First-principles data

When Al1 In2 N3 [Immm] (constrained to the Sc₂AlN₃ lattice) is calculated with GGA-PBEsol, the bulk modulus B is 288 GPa.
We ran SevenNet-l3i5 (machine-learned potential) on Hf1 Nb2 O8 Zr1 [C222] and found that its bulk modulus B is 169 GPa.